Computed values

HSE06 predicts that KLuCuS₃ (space group Cmcm) has a maximum absolute site-projected moment within Cu spheres of 0.46 Bohr magnetons and a maximum absolute site-projected moment within S spheres of 0.13 Bohr magnetons.

r²SCAN gives Mn₂Co₂Ni₂InGa (space group P4̄m2) a B0 of 159 GPa.